Calculated properties

According to r2SCAN+rVV10, the reaction Ca-O + H2 → Ca-H + H-O of one molecule with one Ca-O bond in amorphous CaMgSi2O6 (at one 2.24 Å bond picked for a low transition state, with the attacked Ca bonded to 5 O, and the leaving O to 1 Si, 1 Mg and 1 Ca at angles of 99° and 107° to the bond, in the product) (remark: a learned potential made the glass; other bonds change too; the attacked bond doesn't fully break) has a Bader effective charge of the Ca being attacked of 1.58 e, an atoms-in-molecules (AIM) net charge of the leaving oxygen of -1.56 e, a partial charge (Bader) on the attacking H of the molecule of -0.69 e and an atoms-in-molecules (AIM) net charge of the transferred hydrogen of 0.69 e.